AgIn3As2S2 in No. 115; r²SCAN+rVV10; density 5.29 g/cm3; energy relative to competing phases 42 meV/atom; E_coh 3.36 eV atom⁻¹
Li3Ag5Cd8In8S24 in P2; r2SCAN meta-GGA; magnetic moment per atom 0.00 μ_B/atom
BaSn2Te2 in No. 164, (11-22) face; r²SCAN+rVV10 (remark: perhaps lowered by a distortion); surface energy γ 0.46 J/m2
Ti2PSe2 in P63mc; r2SCAN meta-GGA; cell volume per atom 19.9 Å3/atom
ScHfN2 in No. 166; DFT (PBEsol); cell volume per atom 11.2 Å3/atom
Ba2Ge4MoSi3O18 in No. 6; r2SCAN meta-GGA; density 4.44 g/cm3; E_coh 5.65 eV atom⁻¹
SrTaOF5 in No. 59; r2SCAN meta-GGA; r2SCAN high-frequency relative permittivity 2.85
CsNbTeO6 in P4122, neutral O vacancy, O-rich; r2SCAN meta-GGA; energy of formation 2.37 eV